First-principles data

orthorhombic HfZrNb2O8 (Pmm2, #25), +0.75% biaxial strain in the (001) plane
functional: r²SCAN
remark: doubtful: the average over energy may be far from the value at the Fermi level itself, and can even change the other way
electronic DOS in a window of about ±0.4 eV centered on the Fermi energy: 0.504 states/eV per atom